Q: What does r2SCAN give for monoclinic CsSeTe2TlZr in P21/c?
A: The energy relative to competing phases is -1 meV atom⁻¹.

Q: What does r2SCAN give for tetragonal BHf2PtRh5 in I4mm?
A: The energy relative to competing phases is 0 meV atom⁻¹ and the total DOS at the Fermi energy is 0.67 per eV per atom.

Q: What does r2SCAN give for orthorhombic Au6O30Pd19Pt2 in Immm?
A: The energy relative to competing phases is 28 meV atom⁻¹ and the total DOS at the Fermi energy is 0.14 per eV per atom.

Task: estimate the r2SCAN+U result for monoclinic Al2BiLaMo2O12 in Pc (remark: with spin-orbit coupling).
Answer: energy relative to competing phases 51 meV atom⁻¹